| Formula | Symmetry | System | Theory | Volume per atom [Å^3/atom] |
|---|---|---|---|---|
| Cd3Mg4S4Se3 | R3m | +1.2% biaxial strain in the (11-20) plane | PET-OMat-S (machine-learned potential) | 26 |
| ScGaO3 | P6_3/mmc | - | PET-OMat-S (machine-learned potential) | 11 |
| Li4Fe3CoO8 | R-3m | - | PET-OMat-S (machine-learned potential) | 9 |
| W2MoO9 | P-3m1 | - | r2SCAN | 14 |